Calculated properties

crystal	space group	case	theory	result
Ti4CuGaN2	P-6m2	Au substituting for Cu, 1 in 4	SevenNet-0 (machine-learned potential)	substitution energy -0.61 eV
bismuth niobate	C2/c	-	MS1	hole conductivity effective mass (directional harmonic mean) 0.716 m_e